Calculated properties

When monoclinic indium niobate is calculated with PBEsol, the θ$_{D}$ from the mean sound velocity is 469.8 K.
When BeAg2Br4 [I-42m] is calculated with GFN1-xTB (tight binding), the θ$_{D}$ from the mean sound velocity is 107.2 K.
We ran PBEsol on Ti2TaAl5 [Pmm2] and found that its θ$_{D}$ from the mean sound velocity is 519.5 K.
We ran PBEsol on CaZnPH [R$\bar{3}$m] and found that its θ$_{D}$ from the mean sound velocity is 491.8 K.
We ran PBEsol on Cu$_{2}$GaAlO$_{4}$ [Pmma] and found that its θ$_{D}$ from the mean sound velocity is 539.7 K.
We ran MACE-MPA-0+D3(BJ) (machine-learned potential) on Rb$_{2}$CaSnO$_{4}$ [P2/m] and found that its θ$_{D}$ from the mean sound velocity is 394.4 K.
We ran PBEsol on MgCdZn3S5 [R3m] and found that its θ$_{D}$ from the mean sound velocity is 305.4 K.
When RbNa$_{2}$AgO$_{2}$ [Pnnm] is calculated with PBEsol, the θ$_{D}$ from the mean sound velocity is 262.6 K.
When NaCa$_{2}$AsO [P4/mmm] is calculated with PBEsol, the θ$_{D}$ from the mean sound velocity is 467.3 K.
We ran PBEsol on Ta2WMoN4 [Amm2] and found that its θ$_{D}$ from the mean sound velocity is 587.7 K.
We ran HSEsol on Sc$_{2}$TiGa [P4/mmm] and found that its θ$_{D}$ from the mean sound velocity is 428.0 K.
When Ta$_{3}$MoGeP$_{3}$ [Amm2] is calculated with PBEsol, the θ$_{D}$ from the mean sound velocity is 437.3 K.
When CdZn$_{5}$Se$_{2}$Te$_{4}$ [P3m1] is calculated with PBEsol, the θ$_{D}$ from the mean sound velocity is 219.6 K.
When V2MoRh [P4/mmm] is calculated with PBEsol, the θ$_{D}$ from the mean sound velocity is 441.6 K.
When Sc$_{4}$HfTiIr$_{6}$ [C2/m] is calculated with PET-OMAD-S (machine-learned potential), the θ$_{D}$ from the mean sound velocity is 261.5 K.
When Ta$_{2}$VCo$_{2}$Ru [C2/m] is calculated with PBEsol, the θ$_{D}$ from the mean sound velocity is 424.3 K.
We ran PBEsol on Mg$_{4}$N$_{2}$BrI [R$\bar{3}$m] and found that its θ$_{D}$ from the mean sound velocity is 439.1 K.
When In$_{3}$GaN$_{3}$Sb [Pmm2] is calculated with PBEsol, the θ$_{D}$ from the mean sound velocity is 293.9 K.
When Ag$_{4}$Au$_{2}$TaNbS$_{8}$ [P$\bar{4}$m2] is calculated with PET-MAD-S 1.6 (machine-learned potential), the θ$_{D}$ from the mean sound velocity is 173.9 K.
We ran PBEsol on In$_{2}$B$_{2}$P$_{3}$Sb [R3m] and found that its θ$_{D}$ from the mean sound velocity is 363.9 K.
We ran PBEsol on YCd2SbO6 [R3] and found that its θ$_{D}$ from the mean sound velocity is 439.5 K.
We ran PBEsol on Ta$_{6}$C$_{5}$ [C2/m] and found that its θ$_{D}$ from the mean sound velocity is 518.0 K.
We ran PBEsol on Ti$_{2}$Zr$_{4}$B$_{3}$C [C2] and found that its θ$_{D}$ from the mean sound velocity is 489.3 K.
We ran PET-OMAD-S (machine-learned potential) on aluminum vanadate [Cmcm] and found that its θ$_{D}$ from the mean sound velocity is 725.4 K.
We ran PBEsol on CsNaCdTe$_{2}$ [I$\bar{4}$m2] and found that its θ$_{D}$ from the mean sound velocity is 145.9 K.
We ran PBEsol on MgPbSSe [C2/m] and found that its θ$_{D}$ from the mean sound velocity is 260.9 K.
When CrFe$_{5}$Ir$_{2}$N$_{2}$ [I4/mmm] is calculated with PET-OMat-S (machine-learned potential), the θ$_{D}$ from the mean sound velocity is 378.1 K.
When YAgSe2 [P-3m1] is calculated with PBEsol, the θ$_{D}$ from the mean sound velocity is 219.4 K.
When potassium metaborate [I$\bar{4}$2d] is calculated with PBEsol, the θ$_{D}$ from the mean sound velocity is 658.0 K.
We ran PBEsol on SnGe$_{3}$C$_{2}$ [P3m1] and found that its θ$_{D}$ from the mean sound velocity is 381.7 K.
We ran PBEsol on Mg$_{3}$Zn$_{5}$S$_{5}$Te$_{3}$ [P3m1] and found that its θ$_{D}$ from the mean sound velocity is 259.5 K.
We ran PBEsol on Cs$_{2}$Al$_{2}$N$_{2}$S [C2/m] and found that its θ$_{D}$ from the mean sound velocity is 272.3 K.